DFT results

We ran detailed balance with unit sticking on rev-vdW-DF2 on CH3CCH(ads) on IrSi(011) (b < a < c setting) with outermost Si layer (remark: this method missed its lab check on binding energies) and found that its desorption rate constant at 200 °C, log10(k/s⁻¹) is -4.3, its desorption rate constant at 300 °C, log10(k/s⁻¹) is -0.4 and its desorption rate constant at 400 °C, log10(k/s⁻¹) is 2.3.

We ran detailed balance with unit sticking on r²SCAN+rVV10//rev-vdW-DF2 on CH3C(CH2)NH2 on Ni-terminated δ-Ni2Si(100), axes b < a < c (remark: the same calculation in rev-vdW-DF2 missed its lab check on binding energies) and found that its desorption rate constant at 200 °C, log10(k/s⁻¹) is -3.6, its desorption rate constant at 300 °C, log10(k/s⁻¹) is 0.2 and its desorption rate constant at 400 °C, log10(k/s⁻¹) is 2.8.

We ran detailed balance with unit sticking on RPBE//rev-vdW-DF2 on adsorbed RuO3 on Ru(0001) (remark: the same calculation in rev-vdW-DF2 missed its lab check on binding energies) and found that its desorption rate constant at 200 °C, log10(k/s⁻¹) is -18.8, its desorption rate constant at 300 °C, log10(k/s⁻¹) is -12.4 and its desorption rate constant at 400 °C, log10(k/s⁻¹) is -7.9.

When Br(ads) on Mo(321) is calculated with detailed balance with unit sticking on RPBE//rev-vdW-DF2 (remark: the same calculation in rev-vdW-DF2 missed its lab check on binding energies), the desorption rate constant at 200 °C, log10(k/s⁻¹) is -25.9, the desorption rate constant at 300 °C, log10(k/s⁻¹) is -18.9 and the desorption rate constant at 400 °C, log10(k/s⁻¹) is -14.0.

We ran detailed balance with unit sticking on rev-vdW-DF2 on CO2 adsorbed on Co/Si-terminated CoSi2(110) (remark: this method missed its lab check on binding energies) and found that its desorption rate constant at 200 °C, log10(k/s⁻¹) is 9.7, its desorption rate constant at 300 °C, log10(k/s⁻¹) is 10.9 and its desorption rate constant at 400 °C, log10(k/s⁻¹) is 11.7.

We ran detailed balance with unit sticking on optB88-vdW//rev-vdW-DF2 on cyclo[C(CH3)(SiCl3)CHCHCHCH]/PtSi(011), Si-terminated (axes b < a < c) (remark: the same calculation in rev-vdW-DF2 missed its lab check on binding energies) and found that its desorption rate constant at 200 °C, log10(k/s⁻¹) is 0.6, its desorption rate constant at 300 °C, log10(k/s⁻¹) is 3.9 and its desorption rate constant at 400 °C, log10(k/s⁻¹) is 6.1.

When CH3CH2CH3 adsorbed on Rh(211) is calculated with detailed balance with unit sticking on rev-vdW-DF2 (remark: this method missed its lab check on binding energies), the desorption rate constant at 200 °C, log10(k/s⁻¹) is 10.4, the desorption rate constant at 300 °C, log10(k/s⁻¹) is 11.3 and the desorption rate constant at 400 °C, log10(k/s⁻¹) is 11.8.

When CH3F adsorbed on Mo/N-terminated β-Mo2N(001) is calculated with detailed balance with unit sticking on rev-vdW-DF2 (remark: this method missed its lab check on binding energies), the desorption rate constant at 200 °C, log10(k/s⁻¹) is 10.5, the desorption rate constant at 300 °C, log10(k/s⁻¹) is 11.2 and the desorption rate constant at 400 °C, log10(k/s⁻¹) is 11.7.

When a cyclo[C(CH2CH3)(SiCl3)CHCHCHCH] adsorbate on CsCl-type RuSi(110), Ru/Si-terminated is calculated with detailed balance with unit sticking on r²SCAN+rVV10//rev-vdW-DF2 (remark: the same calculation in rev-vdW-DF2 missed its lab check on binding energies), the desorption rate constant at 200 °C, log10(k/s⁻¹) is 8.3, the desorption rate constant at 300 °C, log10(k/s⁻¹) is 10.2 and the desorption rate constant at 400 °C, log10(k/s⁻¹) is 11.5.

When SiCl3CH3(ads) on Si-terminated TiSi2(111), C54 phase is calculated with detailed balance with unit sticking on rev-vdW-DF2 (remark: this method missed its lab check on binding energies), the desorption rate constant at 200 °C, log10(k/s⁻¹) is 12.5, the desorption rate constant at 300 °C, log10(k/s⁻¹) is 13.1 and the desorption rate constant at 400 °C, log10(k/s⁻¹) is 13.4.

When adsorbed H2O on Ir(111) is calculated with detailed balance with unit sticking on optB88-vdW//rev-vdW-DF2 (remark: the same calculation in rev-vdW-DF2 missed its lab check on binding energies), the desorption rate constant at 200 °C, log10(k/s⁻¹) is 10.1, the desorption rate constant at 300 °C, log10(k/s⁻¹) is 10.9 and the desorption rate constant at 400 °C, log10(k/s⁻¹) is 11.4.

We ran detailed balance with unit sticking on r²SCAN+rVV10//rev-vdW-DF2 on AlH(CH3)I on the Al-terminated (110) surface of Al3Ti (remark: the same calculation in rev-vdW-DF2 missed its lab check on binding energies) and found that its desorption rate constant at 200 °C, log10(k/s⁻¹) is -4.2, its desorption rate constant at 300 °C, log10(k/s⁻¹) is -0.5 and its desorption rate constant at 400 °C, log10(k/s⁻¹) is 2.1.

We ran detailed balance with unit sticking on r²SCAN+rVV10//rev-vdW-DF2 on adsorbed CH2CO on Ni(111) (remark: the same calculation in rev-vdW-DF2 missed its lab check on binding energies) and found that its desorption rate constant at 200 °C, log10(k/s⁻¹) is 0.4, its desorption rate constant at 300 °C, log10(k/s⁻¹) is 3.3 and its desorption rate constant at 400 °C, log10(k/s⁻¹) is 5.4.

We ran detailed balance with unit sticking on RPBE//rev-vdW-DF2 on SiH2Br2 adsorbed on tetragonal MoSi2(110) with mixed Mo/Si termination (remark: the same calculation in rev-vdW-DF2 missed its lab check on binding energies; a pose with a barely broken bond is lower; some starts fell apart, so it may be short-lived) and found that its desorption rate constant at 200 °C, log10(k/s⁻¹) is 7.3, its desorption rate constant at 300 °C, log10(k/s⁻¹) is 9.0 and its desorption rate constant at 400 °C, log10(k/s⁻¹) is 10.1.

We ran detailed balance with unit sticking on rev-vdW-DF2 on Al(N(CH3)2)2(acac) adsorbed on Al/Rh-terminated RhAl(110) (acac: acetylacetonate) (remark: this method missed its lab check on binding energies) and found that its desorption rate constant at 200 °C, log10(k/s⁻¹) is -1.7, its desorption rate constant at 300 °C, log10(k/s⁻¹) is 2.6 and its desorption rate constant at 400 °C, log10(k/s⁻¹) is 5.5.

When SiF3I adsorbed on Si-terminated NiSi2(111) is calculated with detailed balance with unit sticking on rev-vdW-DF2 (remark: this method missed its lab check on binding energies), the desorption rate constant at 200 °C, log10(k/s⁻¹) is 13.3, the desorption rate constant at 300 °C, log10(k/s⁻¹) is 13.7 and the desorption rate constant at 400 °C, log10(k/s⁻¹) is 13.9.

We ran detailed balance with unit sticking on rev-vdW-DF2 on AlH(CH3)Cl on the Al-terminated (110) surface of Al3Ta (remark: this method missed its lab check on binding energies) and found that its desorption rate constant at 200 °C, log10(k/s⁻¹) is -3.0, its desorption rate constant at 300 °C, log10(k/s⁻¹) is 0.6 and its desorption rate constant at 400 °C, log10(k/s⁻¹) is 3.1.

We ran detailed balance with unit sticking on RPBE//rev-vdW-DF2 on CH3 adsorbed on Ti5Si3(0001) exposing both Si and Ti atoms (remark: the same calculation in rev-vdW-DF2 missed its lab check on binding energies; its magnetic state may differ from rev-vdW-DF2's; the program warned about an electronic state) and found that its desorption rate constant at 200 °C, log10(k/s⁻¹) is -8.7, its desorption rate constant at 300 °C, log10(k/s⁻¹) is -4.2 and its desorption rate constant at 400 °C, log10(k/s⁻¹) is -1.1.

When adsorbed CF4 on Co(0001) is calculated with detailed balance with unit sticking on optB88-vdW//rev-vdW-DF2 (remark: the same calculation in rev-vdW-DF2 missed its lab check on binding energies), the desorption rate constant at 200 °C, log10(k/s⁻¹) is 12.8, the desorption rate constant at 300 °C, log10(k/s⁻¹) is 13.0 and the desorption rate constant at 400 °C, log10(k/s⁻¹) is 13.1.

When HCHO adsorbed on Si-terminated tetragonal WSi2(112) is calculated with detailed balance with unit sticking on r²SCAN+rVV10//rev-vdW-DF2 (remark: the same calculation in rev-vdW-DF2 missed its lab check on binding energies), the desorption rate constant at 200 °C, log10(k/s⁻¹) is -4.0, the desorption rate constant at 300 °C, log10(k/s⁻¹) is -0.3 and the desorption rate constant at 400 °C, log10(k/s⁻¹) is 2.3.

When SiI3N(CH3)2 on the Si-terminated (110) surface of Mo5Si3 is calculated with detailed balance with unit sticking on optB88-vdW//rev-vdW-DF2 (remark: the same calculation in rev-vdW-DF2 missed its lab check on binding energies), the desorption rate constant at 200 °C, log10(k/s⁻¹) is 6.9, the desorption rate constant at 300 °C, log10(k/s⁻¹) is 8.8 and the desorption rate constant at 400 °C, log10(k/s⁻¹) is 10.1.

When Rh(CH2CHCH2)(CO)2* on the Si-terminated RhSi(011) surface (MnP structure type, axes b < a < c) is calculated with detailed balance with unit sticking on optB88-vdW//rev-vdW-DF2 (remark: the same calculation in rev-vdW-DF2 missed its lab check on binding energies), the desorption rate constant at 200 °C, log10(k/s⁻¹) is -8.9, the desorption rate constant at 300 °C, log10(k/s⁻¹) is -4.0 and the desorption rate constant at 400 °C, log10(k/s⁻¹) is -0.5.

We ran detailed balance with unit sticking on RPBE//rev-vdW-DF2 on SiH3CH3 adsorbed on W(110) (remark: the same calculation in rev-vdW-DF2 missed its lab check on binding energies) and found that its desorption rate constant at 200 °C, log10(k/s⁻¹) is -6.3, its desorption rate constant at 300 °C, log10(k/s⁻¹) is -2.3 and its desorption rate constant at 400 °C, log10(k/s⁻¹) is 0.4.

We ran detailed balance with unit sticking on rev-vdW-DF2 on Al(N(CH3)2)2(iPr-amd) adsorbed on Al/Ni-terminated NiAl(110) (iPr-amd: N,N'-diisopropylacetamidinate) (remark: this method missed its lab check on binding energies) and found that its desorption rate constant at 200 °C, log10(k/s⁻¹) is 2.4, its desorption rate constant at 300 °C, log10(k/s⁻¹) is 5.9 and its desorption rate constant at 400 °C, log10(k/s⁻¹) is 8.3.

When cyclo[CH2CH2CH2CH2CH2CH2CHCH] adsorbed on Al/Ir-terminated IrAl(110) is calculated with detailed balance with unit sticking on rev-vdW-DF2 (remark: this method missed its lab check on binding energies), the desorption rate constant at 200 °C, log10(k/s⁻¹) is 1.8, the desorption rate constant at 300 °C, log10(k/s⁻¹) is 4.7 and the desorption rate constant at 400 °C, log10(k/s⁻¹) is 6.6.